Simulation summary

Q: What does r2SCAN give for non-crystalline B43N30H27 (mass density 2.656 g cm⁻³) (remark: a learned potential made the glass)?
A: The static dielectric constant is 9.30.

Q: What does r2SCAN give for non-crystalline Al0.63Ca0.17Zr0.12Si0.08O0.757N0.505 (remark: a learned potential made the glass)?
A: The static dielectric constant is 11.8.

Task: estimate the r2SCAN result for amorphous Al43B23P22Si12 oxide (remark: a learned potential made the glass).
Answer: static dielectric constant 4.73

Q: What does r2SCAN give for amorphous Zn76Ga24 oxide (remark: a learned potential made the glass)?
A: The static dielectric constant is 12.5.